First-principles data

monoclinic Ga₄Se₃STe₂ in Cm, No. 8
functional: HSE06
formation enthalpy: -0.6 eV per atom

monoclinic BiTaO₄ in P2/c, No. 13
functional: MACE-MPA-0 (machine-learned potential)
formation enthalpy: -2.4 eV per atom